Calculated properties

compound	space group	case	functional	remark	result
gallium(III) antimonide	F-43m, cubic	recoiling Ga atom, bonded to 4 Sb, 144-atom cell at 0 K, kicked along [0.34 0.92 -1], 49° from pointing at a bonded neighbour, on a line that passes 1.1 Å from the Ga atom 4.2 Å ahead	r²SCAN molecular dynamics	not checked against measurements; from the kinematics of one head-on collision with a free atom	minimum H ion energy to give the threshold recoil (for any lasting damage) 118 eV; minimum He ion energy to give the threshold recoil (for any lasting damage) 32.2 eV; minimum B ion energy to give the threshold recoil (for any lasting damage) 14.2 eV; minimum F ion energy to give the threshold recoil (for any lasting damage) 9.82 eV; minimum Ar ion energy to give the threshold recoil (for any lasting damage) 7.14 eV; minimum As ion energy to give the threshold recoil (for any lasting damage) 6.62 eV
monoclinic gallia	-	vacancy–S defect pair (VGa–SO), on the Ga site with 4 O neighbours at a mean 1.84 Å and the O site with 3 Ga neighbours at a mean 1.91 Å, net spin 1 μB at charge -2 and 0 μB at charge -3	HSE06 + one-dimensional multiphonon theory	one charge is never the lowest (negative U); the host also self-traps holes; from an extrapolated curve; other routes probably dominate; such values missed their lab check badly, and real capture can be far faster	direct multiphonon capture cross-section at 300 K (hole capture at charge -3) 1.3e-22 cm²; direct multiphonon capture cross-section at 150 K (hole capture at charge -3) 1.3e-23 cm²; direct multiphonon capture cross-section at 450 K (hole capture at charge -3) 2.1e-21 cm²; direct multiphonon capture coefficient at 300 K (hole capture at charge -3) 7.8e-16 cm³/s; activation energy of the capture cross-section near 300 K (hole capture at charge -3) 0.15 eV
alpha-aluminium oxide	-	substitutional Ag impurity at the Al site (AgAl), net spin 0 μB at charge +2 and 1 μB at charge +1	HISS	such barriers missed their lab check, and real ones can be far lower	classical capture barrier from the configuration-coordinate curves (hole capture at charge +1) 0.00 eV; Marcus capture barrier (hole capture at charge +1) 0.00 eV
RhCl(CO)2* on Rh(100)	-	-	rev-vdW-DF2	this method missed its lab check on binding energies; some starts fell apart, so it may be short-lived	harmonic free energy of adsorption at 10 Pa (200 °C) -2.66 eV; harmonic free energy of adsorption at 10 Pa (300 °C) -2.38 eV; harmonic free energy of adsorption at 10 Pa (400 °C) -2.11 eV
oxygen vacancy with an added nitrogen atom near the interface of SiO2 deposited on GaN(1-100)	-	0.7 Å into the amorphous SiO2 from interface 1	HISS	one site in one model; the defect moves or rebonds away from this site; includes a wider rearrangement of the stack; not checked against measurements	passivation reaction energy (negative if exothermic) exchanging atoms with N2 molecules (Fermi level at mid-gap of GaN) 0.07 eV; passivation reaction energy (negative if exothermic) from NH3, releasing 3/2 H2 (Fermi level at mid-gap of GaN) 1.30 eV
free-standing (101)-oriented anatase TiO2 film (I41/amd, 6 cation layers thick)	-	2×1 cell, bare, doped with 1 Zn for Ti and 1 O vacancy per 39 Å² cell, dopants in the outermost cation layer	r²SCAN+rVV10	not checked against measurements	mean effective coordination number of Zn 3.9; mean bond length of Zn 1.967 Å; mean Bader charge of Zn 1.34 e; shortest distance from Zn to O vacancy 2.04 Å; mean change in the bond vectors far from the dopants 0.01 Å
amorphous indium gallium zinc oxide with an atomic ratio of In:Ga:Zn = 2:1:2	-	O atom (bonded to 1 In, 1 Ga and 2 Zn at 1.87 to 2.57 Å), defect-free, quenched sample 6	r²SCAN	such values missed their lab check; a learned potential made the glass	quadrupole coupling C_Q of ¹⁷O -2.78 MHz; field-gradient asymmetry η 0.71
molybdenite (molybdenum(IV) sulfide)	P63/mmc, hexagonal	P–N defect pair (PS–NS), 2H polytype, at the measured lattice, charge 0, C3v symmetry, local vibrational mode: the 2nd highest of 2	PBEsol	the structure may be metastable in r2SCAN	harmonic wavenumber 523 cm-1
a-GaZnO (Ga:Zn = 1:2)	-	Ga atom (bonded to 4 O; 2.63 Å from the defect) at interstitial H (charge -1; as H on metal; nearest metals Ga at 1.7 Å, Zn at 1.7 Å, Ga at 2.6 Å, Zn at 2.9 Å and Zn at 3.3 Å)	LAK on r²SCAN geometries	such values missed their lab check; a learned potential made the glass; usually not the lowest form at this charge	quadrupole coupling C_Q of ⁷¹Ga 10.5 MHz
wurtzite AlN	P63mc	Si on Al's site next to interstitial N, charge -1, spin 1/2, about C1 symmetry, nucleus: Al with 4 N at 1.89 to 1.91 Å, 2.69 Å from the atom with the most spin	PBEsol on HSE06 geometries	this charge is never the stable one; the isotropic part lacks core polarization	isotropic ²⁷Al hyperfine coupling a 5.55 MHz; axial ²⁷Al hyperfine coupling b (A∥ = a + 2b) 6.19 MHz
Ge dangling bond (backed by two Ge and one Si) with added OH near the interface of SiO2 on relaxed Si0.25Ge0.75(001)	-	0.5 Å into the Si0.25Ge0.75 from interface 2	HSE06	one site in one model	net spin moment (charge state 0) 0.00 μB
gaseous Fe(CO)2(NO)2	-	name: dicarbonyldinitrosyliron	binary-encounter-Bethe (BEB) theory on G0W0 levels//ωB97X-D3(BJ)	not checked against measurements; spin-contaminated	peak total electron-impact ionization cross section 16.1 Å²; electron energy at the peak of the ionization cross section 99 eV
2-atom zinc cluster on the bare (0001) face of β-Si3N4	-	lowest form found, unreacted with the surface	rev-vdW-DF2	the same calculation in r2SCAN+rVV10 missed its lab check; the surface is metastable, as it has a lower form; the flat form isn't level	energy per atom relative to the bulk metal -0.09 eV; binding energy per atom against free atoms (positive if bound) 1.19 eV
gold	Fm-3m, cubic	substitutional Os atom (OsAu)	r²SCAN	not checked against measurements	solution energy (against bulk Os) 2.59 eV
OSG network (SiCOH) of composition Si30C10O55H30 with a third as many CH3 groups as silicon atoms	-	reaction Si-O + HBr → Si-Br + H-O of one molecule with one Si-O bond, at one 1.63 Å bond picked for a low product, with the attacked Si bonded to 3 O and 1 C, and the leaving O to 2 Si at an angle of 151° to the bond, in the product	r²SCAN+rVV10	the glass is a bond-switching model	distance from the attacked Si to the leaving O 4.24 Å; distance from the attacked Si to the molecule's Br 2.24 Å; distance from the molecule's Br to the transferred H 2.50 Å; distance from the leaving O to the transferred H 0.97 Å
one Sn atom on free-standing monolayer 1H-WS2 with a vacancy of one W and all its six S neighbours	-	where it lands, in a periodic sheet of 74 atoms	r²SCAN+rVV10	-	highest filled level relative to the vacuum (on the atom's side) -5.78 eV; lowest empty level relative to the vacuum (on the atom's side) -5.26 eV